{"formula": "surface reaction Rh(CH2CHCH2)3_ads → Rh(CH2CHCH2)2(CH2CHCH)_ads + H_ads on Rh(111) with 10.2 × 10¹⁴ cm⁻² of preadsorbed O", "case": "cell cross-section 1.57 nm^2", "xc": "harmonic transition-state theory on r2SCAN+rVV10//rev-vdW-DF2", "remark": "the same calculation in rev-vdW-DF2 missed its lab check on clean surfaces' barriers; an adsorbed state may be short-lived; the slab's lower magnetic state isn't used; may be too fast, as any rise to the separated fragments isn't counted", "log10 kf(200 °C) in s⁻¹": 6.8, "log10 kf(300 °C) in s⁻¹": 7.8, "log10 kf(400 °C) in s⁻¹": 8.6}